Computed values

compound & symmetry & case & functional & remark & result \\
\hline
B2(a) → 2 B(a), NiAl(110), Al/Ni termination & - & - & harmonic transition-state theory on rev-vdW-DF2 & this method missed its lab check on barriers; the surface itself rearranges; the saddle has no imaginary mode on a rigid slab & log10 of the rate constant of the forward reaction in s⁻¹ at 200 °C 2.2; log10 of the rate constant of the forward reaction in s⁻¹ at 300 °C 4.1; log10 of the rate constant of the forward reaction in s⁻¹ at 400 °C 5.4 \\
rhombohedral La$_{2}$TeI$_{2}$ & No. 166 & r2SCAN structure & r²SCAN+SOC & without dispersion, so weakly bound layers or chains may lie too far apart & specific Sharvin conductance, (0001) plane 0.0128 ×10¹⁵ S/m²; specific Sharvin conductance, (10$\bar{1}$0) plane 0.260 ×10¹⁵ S/m²; specific Sharvin conductance, (11$\bar{2}$0) plane 0.258 ×10¹⁵ S/m²; specific Sharvin conductance, (10$\bar{1}$1) plane 0.258 ×10¹⁵ S/m² \\
dissociative electron attachment to gas-phase WClBr$_{3}$ yielding WClBr$_{2}$⁻ + Br & - & - & ωB97M-V//ωB97X-D3(BJ) & not checked against measurements & thermodynamic energy threshold E$_{thr}$ at 0 K 1.09 eV \\
cubic indium(III) phosphide & No. 216 & In-site Ga, neutral & HSE06 (partly with r²SCAN force constants) + T-matrix and Boltzmann transport & the same calculation in r2SCAN missed its lab check & k$_{L}$ (300 K, defect conc. 1e17 cm⁻³) 71.7 W m⁻¹ K⁻¹; κ$_{ph}$ (T = 300 K, n$_{def}$ = 1 × 10¹⁸ cm⁻³) 71.1 W m⁻¹ K⁻¹; lattice thermal conductivity at 300 K for a defect concentration of 1 × 10¹⁹ cm⁻³ 66.4 W m⁻¹ K⁻¹; k$_{ph}$ (300 K, defect conc. 1e20 cm⁻³) 45.2 W m⁻¹ K⁻¹; κ$_{ph}$ (T = 300 K, n$_{def}$ = 1 × 10²¹ cm⁻³) 19.9 W m⁻¹ K⁻¹ \\